DFT results

- tetragonal Rb<sub>2</sub>MgBr<sub>2</sub>Cl<sub>2</sub> (space group I4/mmm), cell parameters taken from Cs<sub>2</sub>MgBr<sub>2</sub>Cl<sub>2</sub>: HSE06+BSE binding energy of the lowest direct exciton 0.837 eV, energy of the lowest bright exciton 4.520 eV, refractive index at 589 nm with excitons 1.793
- tetragonal HgMn<sub>6</sub>Se<sub>7</sub> (space group I-4m2): MACE-MPA-0 (machine-learned potential) formation energy -0.39 eV/atom